DFT results

compound  symmetry  case  theory  ionization energy [eV]
P4S5  P21/m  (010) surface  r²SCAN+rVV10  6.26
SrMg2O3  Immm  (010)-oriented surface  r²SCAN  4.44
PN9S  P21/c  (100)-oriented surface  r²SCAN+rVV10  6.94
matlockite-type BaIF  -  (001)-oriented surface  r²SCAN+rVV10  6.98
Tl2Ti4O9  C2/m  (100) surface  r²SCAN  5.78
Cs2Ga2Sb2O7  P-3m1  (0001) surface  r²SCAN  4.15
cotunnite HfO2  Pnma  (001) surface  r²SCAN  7.50
Y12Bi3PO28  C2/m  (30-1) surface  r²SCAN  5.52
Tl2PbZrSe4  C2/c  (100)-oriented surface  r²SCAN  4.21
MnB2O4  P21/c  (100)-oriented surface  r²SCAN+U  5.16
CsAlTe3  P21/c  (110) surface  r²SCAN+rVV10  4.45
LiBiO2  Pbcm  (101)-oriented surface  r²SCAN  4.40